Rb4HCl2Br (space group P2/m), on the lattice of Cs4HCl2Br by vdW-DF3-opt2 → calculated Eg 2.65 eV
BaAu2SiSe4 (space group I222) by DFT-HSE06 → electron effective mass m* 0.27 mₑ
La2ZnSi (space group Pmc21) by DFT-HSE06 → formation energy per atom -0.57 eV/atom
LaZrBiO6 (space group P312), in the unit cell of LaZrSbO6 by DFT-PBEsol → lowest zone-center optical phonon frequency (negative if imaginary) 61.79 cm^-1, average high-frequency dielectric constant 4.881, isotropically averaged refractive index n(λ → ∞) 2.209, refractive index difference ne − no -0.232